Calculated properties

## α-cristobalite SiO2(101) with 4.9 Q³ silanols/nm², O atom (bonded to C and Al) of intact adsorbed Al(OEt)3, adsorbed at a surface density of 0.61 × 10¹⁴ per cm²
PBEsol ΔSCF on r2SCAN+rVV10 geometries results
remark: its lab check passed, but had no case like this
core-level O 1s binding energy (from the vacuum level of the adsorbate-free surface, calibrated to one measured line): 536.67 eV
core-level O 1s binding-energy shift (relative to the substrate's own line): -1.27 eV

## pristine (101) facet of anatase TiO2, O atom (bonded to C) of intact adsorbed CO, adsorbed at a surface density of 0.86 × 10¹⁴ per cm²
HSE06 ΔSCF on r2SCAN+rVV10 geometries results
remark: less sure, as electrons probably drifted into a level that the hole pulls down
core-level O 1s binding energy (from the vacuum level of the adsorbate-free surface, calibrated to one measured line): 541.54 eV
core-level O 1s binding-energy shift (relative to the substrate's own line): 5.90 eV

## clean (001) face of HfO2 in the monoclinic phase, surface O atom (bonded to Hf, and to C of the adsorbate; 0.2 Å above the adsorbate-free surface's top heavy atom) beside intact adsorbed hexafluoroacetylacetone (enol), adsorbed at a surface density of 0.95 × 10¹⁴ per cm²
HSE06 ΔSCF on r2SCAN+rVV10 geometries results
remark: its lab check passed, but had no case like this; the surface is metastable, as it has a lower form; at best metastable, as a reacted form is lower; a bond of the surface opens
core-level O 1s binding energy (from the vacuum level of the adsorbate-free surface, calibrated to one measured line): 537.03 eV
core-level O 1s binding-energy shift (relative to the substrate's own line): 0.99 eV

## bare diamond(100) with an (2×1) reconstruction of symmetric dimers, O atom (in C5H7O2; bonded to 2 C) of reacted acetylacetone (enol) (split into C5H7O2 (on C) and H (on C)), adsorbed at a surface density of 0.99 × 10¹⁴ per cm²
PBEsol ΔSCF on r2SCAN+rVV10 geometries results
remark: other products may be lower
core-level O 1s binding energy (from the vacuum level of the adsorbate-free surface, calibrated to one measured line): 537.53 eV

## clean Co(0001) surface, O atom (in CH2O; bonded to C, and to 3 Co of the surface) of the adsorbed product of the step OMe* → H2C=O* + H* (earlier: OMe is adsorbed alone), adsorbed at a surface density of 1.19 × 10¹⁴ per cm²
r2SCAN ΔSCF on r2SCAN+rVV10 geometries results
remark: the product may have lower forms
core-level O 1s binding energy (from the Fermi level, calibrated to one measured line): 531.24 eV

## (0001)-oriented hexagonal La2O3 with a hydroxylated surface carrying 10.0 OH sites per nm², surface O atom (bonded to H and 2 La, and to C of the adsorbate; 0.3 Å above the adsorbate-free surface's top heavy atom) beside intact adsorbed acetic acid, adsorbed at a surface density of 0.83 × 10¹⁴ per cm²
r2SCAN ΔSCF on r2SCAN+rVV10 geometries results
remark: its lab check passed, but had no case like this; one of several forms of this termination; the surface is metastable, as it has a lower form; at best metastable, as a reacted form is lower; a bond of the surface opens; a little less sure, as it converged slowly
core-level O 1s binding energy (from the vacuum level of the adsorbate-free surface, calibrated to one measured line): 536.10 eV

## hydroxylated wurtzite ZnO(0001) surface with 5.6 OH per nm² in bridge sites, O atom (bonded to H and O, and to Zn of the surface; donating an H bond to O; one of 2 alike) of intact adsorbed H2O2, adsorbed at a surface density of 0.92 × 10¹⁴ per cm²
r2SCAN ΔSCF on r2SCAN+rVV10 geometries results
remark: the slab has an unscreened polarization field; the slab's own field lowers the top's lines by roughly 0.2 eV against the substrate's; at best metastable, as a reacted form is lower; a bond of the surface opens; less sure, as electrons probably drifted into a level that the hole pulls down
core-level O 1s binding energy (from the vacuum level of the adsorbate-free surface, calibrated to one measured line): 535.81 eV
core-level O 1s binding-energy shift (relative to the substrate's own line): 2.53 eV

## hydroxyl-covered (0001) face of alpha-Al2O3 bearing 15.3 bridged OH groups per square nanometre, surface O atom (bonded to H and 2 Al, and to Ga of the adsorbate; donating 2 H bonds to O; 0.1 Å above the adsorbate-free surface's top heavy atom) beside the adsorbed product of the step O-H* + GaEt3 → O-GaEt2* + C2H6, adsorbed at a surface density of 0.73 × 10¹⁴ per cm²
PBEsol ΔSCF on r2SCAN+rVV10 geometries results
remark: its lab check passed, but had no case like this; the product may have lower forms
core-level O 1s binding energy (from the vacuum level of the adsorbate-free surface, calibrated to one measured line): 536.20 eV
core-level O 1s binding-energy shift (relative to the substrate's own line): 1.86 eV

## amorphous InGaZnO4 surface at a coverage of 6.9 OH per nm², surface O atom (bonded to 2 Ga, and to Sn of the adsorbate; 1.6 Å below the adsorbate-free surface's top heavy atom) beside the adsorbed product of the step O-Sn(NMe2)3* + H2O → O-Sn(NMe2)2(OH)* + HNMe2 (earlier: Sn(NMe2)4 binds at O-H and loses NMe2 as HNMe2), adsorbed at a surface density of 0.86 × 10¹⁴ per cm²
HSE06 ΔSCF on r2SCAN+rVV10 geometries results
remark: its lab check passed, but had no case like this; one small patch, and a learned potential made the glass; the surface is metastable, as it has a lower form; the product may have lower forms
core-level O 1s binding energy (from the vacuum level of the adsorbate-free surface, calibrated to one measured line): 535.16 eV
core-level O 1s binding-energy shift (relative to the substrate's own line): 0.63 eV

## clean Ti(0001) surface, O atom (in CH3O; bonded to C, and to 3 Ti of the surface) of reacted MeOH (split into CH3O (on Ti) and H (on Ti)), adsorbed at a surface density of 0.84 × 10¹⁴ per cm²
r2SCAN ΔSCF on r2SCAN+rVV10 geometries results
remark: its lab check passed, but had no case like this; other products may be lower
core-level O 1s binding energy (from the Fermi level, calibrated to one measured line): 532.43 eV

## hydroxylated β-Ga2O3(010) (5.8 terminal OH/nm², 5.8 bridging OH/nm²), surface O atom (bonded to H and Ga, and to Ga of the adsorbate; donating an H bond to O; 0.5 Å below the adsorbate-free surface's top heavy atom; one of 2 alike) beside the adsorbed product of the step O-H* + O-GaMe2* → (O)2GaMe* + CH4 (earlier: GaMe3 binds at O-H and loses Me as CH4), adsorbed at a surface density of 0.73 × 10¹⁴ per cm²
HSE06 ΔSCF on r2SCAN+rVV10 geometries results
remark: its lab check passed, but had no case like this; the product may have lower forms
core-level O 1s binding energy (from the vacuum level of the adsorbate-free surface, calibrated to one measured line): 536.42 eV
core-level O 1s binding-energy shift (relative to the substrate's own line): 0.67 eV

## O(2×2)/Ru(0001) surface with hcp-site O at 1/4 ML coverage, surface O atom (bonded to 3 Ru, and to W of the adsorbate; 0.1 Å above the adsorbate-free surface's top heavy atom) beside intact adsorbed WCl5, adsorbed at a surface density of 0.99 × 10¹⁴ per cm²
RPBE ΔSCF on r2SCAN+rVV10 geometries results
remark: its lab check passed, but had no case like this
core-level O 1s binding energy (from the Fermi level, calibrated to one measured line): 531.14 eV

## bixbyite Y2O3(111) fluorinated to 3.1 bridge-bonded F atoms nm⁻², O atom (in C5HF6O2; bonded to C, and to Y of the surface; one of 2 alike) of reacted hexafluoroacetylacetone (enol) (split into C5HF6O2 (on Y) and H (on O)), adsorbed at a surface density of 0.52 × 10¹⁴ per cm²
HSE06 ΔSCF on r2SCAN+rVV10 geometries results
remark: its lab check passed, but had no case like this; other products may be lower; less sure, as electrons probably drifted into a level that the hole pulls down
core-level O 1s binding energy (from the vacuum level of the adsorbate-free surface, calibrated to one measured line): 537.02 eV
core-level O 1s binding-energy shift (relative to the substrate's own line): 3.10 eV